- TiN(111) with a monolayer of O occupying the next N sites and an H:O ratio of 1:3 in that layer, versus amorphous HfO2 with 6.7 OH per nm², initial uptake of tetrakis(dimethylamido)hafnium after the inhibitor butanethiol (100 Pa; a layer with a one-molecule gap in each cell wherever it stays), precursor pressure of 10 Pa: transition-state theory on r2SCAN+rVV10 (no better than guessing on published processes) (remark: this method missed its lab check on sticking probabilities; first steps on ideal surfaces, not a film's selectivity; one patch of a glass that a learned potential made; this approach missed its lab check on selectivity; uptake on HfO2 is rough; uptake on oxidised TiN is rough) log10 of the uptake rate on oxidised TiN over that on HfO2 (150 °C) 0.0, log10 of the uptake rate on oxidised TiN over that on HfO2 (250 °C) 0.2